DFT results

Task: estimate the DFT-PBEsol result for ordered Ba₀.₇₅Ca₀.₂₅S (No. 65).
Answer: K0 49 GPa

Q: What does PET-OMat-S (machine-learned potential) give for Nb₈Ni (No. 139)?
A: The K0 is 179 GPa.

Task: estimate the DFT (LDA) result for a P_O center (site 3 of 3) in NaCr₃O₈ (No. 12) (1 of 24 replaced) (remark: doubtful).
Answer: total magnetic moment per cell 8 Bohr magnetons and highest spin moment of any atom 2.715 Bohr magnetons

Q: What does PBEsol+DMFT give for Li substituting for Au in TiAu2 (I4/mmm) (1 in 18)?
A: The max. long-lived d moment (PM state) is 0.457 Bohr magnetons and the maximum equal-time d-shell moment is 1.703 Bohr magnetons.

Q: What does DFT-HSE06 give for the (0001) surface of Li2NiO2 (P-3m1) (4.9 Å film)?
A: The net magnetic moment μ is 0.40 μ_B/atom.

Task: estimate the optB88-vdW result for ordered ZrPdAgIn₀.₅Al₀.₅ (No. 115).
Answer: density of states within about 0.4 eV of the Fermi energy 0.436 states/eV per atom

Q: What does BEEF-vdW give for a neutral As_N center (site 2 of 3) in Ga₂NAs (No. 6) (24-atom supercell, referenced to the pure elements) (remark: doubtful: it includes the strain energy of another functional's geometry)?
A: The E_form is -0.04 eV.

Task: estimate the DFT-HSE06 result for CsScMnBr₆(112̄0) surface (No. 149) (3.4 Å slab).
Answer: electron affinity 2.85 eV

Task: estimate the DFT-HSE06 result for a Si_As center (site 1 of 2) in ordered AlP₀.₅As₀.₅ (No. 21) (1 of 12 replaced).
Answer: computed maximum gap around the Fermi energy 1.804 eV and computed HOMO-LUMO gap 0.000 eV

Q: What does DFT-r2SCAN give for lithium zirconate (No. 65)?
A: The E_form is -3.02 eV atom⁻¹.
In the lab, Li2ZrO3 (C2/c) shows a formation enthalpy of -1757.3 kJ/mol (298 K).

Task: estimate the SG4 result for Ba₂Ir₃O₈(110) surface (No. 12) (16.7 Å slab).
Answer: computed bandgap 0.00 eV

Q: What does DFT-PBEsol give for a neutral Ga_P center (next to 4 Ga) in InGa₂P₃ (No. 31) (24-atom supercell, referenced to the pure elements) (remark: doubtful)?
A: The E_form is 2.27 eV.